DFT results

Within r2SCAN+rVV10, wurtzite AlN with Lu on 8.33% of the cation sites (stress-free, one quasi-random Al44Lu4N48 cell) is found to have a crystallographic density of 4.097 g/cm^3, an effective polar phonon frequency for E ⊥ c of 651 cm-1 and an effective polar-mode frequency along the c-axis of 582 cm-1. Within r2SCAN+rVV10, the polar Pca2₁ phase of ZrO2 with 6.25 cat.% Si ((001) growth plane, -2% biaxial strain, disorder represented by a single quasi-random Zr30Si2O64 supercell) is found to have a crystallographic density of 6.008 g/cm^3 and an effective frequency of the polar phonons of 303 cm-1. Random vacancies on the Os sublattice of osmium monosilicide (OsSi) (space group Pm-3m) (defect-to-lattice-site ratio 6.1:100, corresponding to 12% of the osmium positions) was studied in DFT-PBEsol, where its volumetric mass density equals 13.0 g/cm^3 and its relative volume difference from the pristine crystal with the same number of sites (uncertain by 0.5 percentage points or more) equals -1.9 %. Within r2SCAN+rVV10, Al+W co-substituted ZrO2 with the tetragonal P42/nmc structure (cation-site fractions: 12.5% Al, 6.25% W) (fully relaxed, single Zr26Al4W2O64 SQS) (remark: the tetragonal cell is distorted, and is tetragonal only on average) is found to have a crystallographic density of 6.046 g/cm^3 and an effective frequency of the polar phonons of 263 cm-1. Within rev-vdW-DF2, solid C8H20Sb2 (SMILES C[CH2][Sb]([CH2]C)[Sb]([CH2]C)[CH2]C) (molecular crystal, SG P-1, 2 f.u./primitive cell) (remark: the crystal's bond lengths may be wrong, to judge by measurements) is found to have a dens. of 2.025 g/cm^3 and a lowest optic mode frequency at the Brillouin-zone centre of 31 cm-1. solid Zn(tmeda)(C3F5O2)(Et) (C3F5O2 has SMILES O=C([O-])C(F)(F)C(F)(F)F) (molecular crystal, SG P21/c, 4 f.u./primitive cell) was studied in rev-vdW-DF2, where its dens. equals 1.581 g/cm^3 and its length of the crystallographic unique axis equals 15.438 Å. Zr-doped Pca21 HfO2, 75% of cation sites, with (010)-layered dopants occupying adjacent cation planes in sequence (σ = 0, Zr24Hf8O64 supercell) was studied in r2SCAN+rVV10, where its crystallographic density equals 7.148 g/cm^3 and its effective frequency of the polar phonons equals 308 cm-1. wurtzite AlN with Mg on 8.33% of the cation sites and Ti on 8.33% of the cation sites ((0001) film at 0% biaxial strain, one quasi-random Al40Mg4Ti4N48 cell) was studied in r2SCAN+rVV10, where its crystallographic density equals 3.306 g/cm^3, its effective polar phonon frequency for E ⊥ c equals 650 cm-1 and its effective polar-mode frequency along the c-axis equals 567 cm-1. Within DFT-PBEsol, randomly placed Si vacancies in VSi2 (space group P6222) (5.8 per 100 lattice sites, or 9% of the Si sites) is found to have a volumetric mass density of 4.60 g/cm^3 and a relative volume difference from the pristine crystal with the same number of sites (uncertain by 0.5 percentage points or more) of -1.3 %. W60N15O25 with an amorphous structure (liquid-quenched) was studied in DFT-PBEsol (remark: its elements have begun to separate, so it may depend on the cell's size; a learned potential made the glass), where its mass-to-volume ratio m/V equals 14.7 g/cm^3. Within r2SCAN+rVV10, ZrO2:Zn,W (3.12 and 3.12 cat%, respectively) in the monoclinic P21/c phase (fully relaxed, single Zr30ZnWO64 SQS) is found to have a crystallographic density of 5.978 g/cm^3 and an effective frequency of the polar phonons of 341 cm-1. Within r2SCAN+rVV10, Pca21-phase Hf0.5Zr0.5O2 doped with 12.5% Y and 6.25% Ti (cation-site basis) and containing 3.12% compensating O vacancies (O-site basis) (fully relaxed, single Hf13Zr13Y4Ti2O62 SQS) is found to have a crystallographic density of 7.603 g/cm^3 and an effective frequency of the polar phonons of 289 cm-1. Rh80Al20 with an amorphous structure (liquid-quenched) was studied in DFT-PBEsol (remark: one sample is partly crystalline; a learned potential made the glass), where its mass-to-volume ratio m/V equals 10.5 g/cm^3. Mg/Si co-substituted wurtzite AlN with cation-site fractions of 16.7% Mg and 16.7% Si (fully relaxed, single Al32Mg8Si8N48 SQS) was studied in r2SCAN+rVV10, where its crystallographic density equals 3.227 g/cm^3, its effective polar phonon frequency for E ⊥ c equals 654 cm-1 and its effective polar-mode frequency along the c-axis equals 606 cm-1. Within r2SCAN+rVV10, monoclinic (P21/c) HfO2 with Ba on 3.12% of the cation sites and compensating vacancies on 1.56% of the O sites (clamped to the polar phase's (001) plane at -2% biaxial strain, in its own lowest orientation, one quasi-random Hf31BaO63 cell) is found to have a crystallographic density of 10.353 g/cm^3 and an effective frequency of the polar phonons of 356 cm-1. Within PBEsol on rescaled r2SCAN cells, amorphous W39Si23N38 (without spin) (remark: not checked against measurements; a learned potential made the glass) is found to have a mass-to-volume ratio of 11.07 g/cm^3. tetragonal (P42/nmc) ZrO2 with Te on 12.5% of the cation sites (stress-free, one quasi-random Zr28Te4O64 cell) was studied in r2SCAN+rVV10 (remark: the tetragonal cell is distorted, and is tetragonal only on average), where its crystallographic density equals 6.123 g/cm^3. Randomly placed interstitial O atoms in Co (space group P63/mmc) (6.2 per 100 lattice sites, begun with parallel moments) was studied in DFT-PBEsol, where its volumetric mass density equals 9.14 g/cm^3 and its relative volume difference from the pristine crystal with the same number of sites (uncertain by 0.5 percentage points or more) equals 5.3 %. Within DFT-PBEsol, B randomly substituted for Si in cobalt disilicide (CoSi2) (space group Fm-3m) (defect-to-lattice-site ratio 12.1:100, corresponding to 18% of the silicon positions) (remark: many defects may have changed form on relaxing) is found to have a volumetric mass density of 5.19 g/cm^3 and a relative volume difference from the pristine crystal with the same number of sites (uncertain by 0.5 percentage points or more) of -7.2 %. Within rev-vdW-DF2, FeRu2(CO)12 in the solid state (molecular crystal, space group Aea2, 4 formula units per primitive cell) is found to have a dens. of 2.390 g/cm^3, a shortest lattice parameter of 11.639 Å, a second-largest lattice constant of 12.754 Å and a longest cell axis length of 22.248 Å. polar orthorhombic HfO2 (space group Pca2_1) with 3.12% of the cations replaced by Al and 3.12% by V (fully relaxed, single Hf30AlVO64 SQS) was studied in r2SCAN+rVV10, where its crystallographic density equals 10.159 g/cm^3 and its effective frequency of the polar phonons equals 289 cm-1. Zn/Si co-substituted wurtzite AlN with cation-site fractions of 16.7% Zn and 16.7% Si ((0001) growth plane, +2% biaxial strain, disorder represented by a single quasi-random Al32Zn8Si8N48 supercell) was studied in r2SCAN+rVV10, where its crystallographic density equals 3.697 g/cm^3, its effective polar phonon frequency for E ⊥ c equals 600 cm-1 and its effective polar-mode frequency along the c-axis equals 579 cm-1. P42/nmc-phase ZrO2 whose cation sites are 6.25% La and whose O sites are 1.56% vacant, the vacancies compensating the dopant (polar-phase (111) in-plane lattice, ε_∥ = -2%, this phase in its lowest-energy epitaxial orientation, single quasirandom Zr30La2O63 supercell) was studied in r2SCAN+rVV10, where its crystallographic density equals 6.123 g/cm^3 and its effective frequency of the polar phonons equals 144 cm-1. Within DFT-PBEsol, random vacancies on the N sublattice of ditantalum nitride (Ta2N) (space group P-3m1) (defect-to-lattice-site ratio 6.1:100, corresponding to 18% of the nitrogen positions) (remark: a cell changed shape, which a film might not allow) is found to have a volumetric mass density of 15.9 g/cm^3 and a relative volume difference from the pristine crystal with the same number of sites (uncertain by 0.5 percentage points or more) of -1.4 %. Within r2SCAN+rVV10, HfO2:Ti (6.25 cat%) in the monoclinic P21/c phase (polar-phase (001) in-plane lattice, ε_∥ = +2%, this phase in its lowest-energy epitaxial orientation, single quasirandom Hf30Ti2O64 supercell) is found to have a crystallographic density of 9.846 g/cm^3 and an effective frequency of the polar phonons of 339 cm-1. Within r2SCAN+rVV10, Ca/Hf co-substituted wurtzite AlN with cation-site fractions of 25% Ca and 25% Hf (fully relaxed, single Al24Ca12Hf12N48 SQS) is found to have a crystallographic density of 5.252 g/cm^3, an effective polar phonon frequency for E ⊥ c of 522 cm-1 and an effective polar-mode frequency along the c-axis of 421 cm-1. Within rev-vdW-DF2, solid Ti(C8H9)(C7H7) (C8H9 has SMILES C=CCc1ccc[cH-]1, C7H7 has SMILES C1=CC=C[CH-]C=C1) (P21/c molecular crystal, 4 f.u. per primitive unit cell, hypothetical packing using the Zr analogue as template, disorder reduced to one ordered configuration) is found to have a dens. of 1.402 g/cm^3 and a length of the crystallographic unique axis of 7.810 Å. Ta randomly substituted for Hf in hafnium nitride (HfN) (space group Fm-3m) (defect-to-lattice-site ratio 2.9:100, corresponding to 6% of the hafnium positions) was studied in DFT-PBEsol, where its volumetric mass density equals 14.2 g/cm^3 and its relative volume difference from the pristine crystal with the same number of sites (uncertain by 0.5 percentage points or more) equals -0.5 %. polar orthorhombic (Pca21) HfO2 with Al on 12.5% of the cation sites and compensating vacancies on 3.12% of the O sites ((001) film at -2% biaxial strain, one quasi-random Hf28Al4O62 cell) was studied in r2SCAN+rVV10 (remark: a more distorted form of the stress-free polar phase is lower), where its crystallographic density equals 9.938 g/cm^3 and its effective frequency of the polar phonons equals 305 cm-1. Within DFT-PBEsol, randomly placed interstitial O atoms in TiSi2 (space group Cmcm) (12.1 per 100 lattice sites) (remark: a cell changed shape, which a film might not allow) is found to have a volumetric mass density of 3.96 g/cm^3 and a relative volume difference from the pristine crystal with the same number of sites (uncertain by 0.5 percentage points or more) of 10.1 %. P42/nmc HfO2 containing 3.12% uncompensated V_O per O site (Hf32O62 supercell in its lowest-energy orientation, clamped to the -2% biaxially strained (001) plane of the polar phase) was studied in r2SCAN+rVV10, where its crystallographic density equals 10.650 g/cm^3 and its effective frequency of the polar phonons equals 156 cm-1. Pca21-phase HfO2 doped with 12.5% La and 6.25% Ti (cation-site basis) and containing 3.12% compensating O vacancies (O-site basis) (fully relaxed, single Hf26La4Ti2O62 SQS) was studied in r2SCAN+rVV10 (remark: the polar phase is strongly distorted), where its crystallographic density equals 9.460 g/cm^3 and its effective frequency of the polar phonons equals 271 cm-1.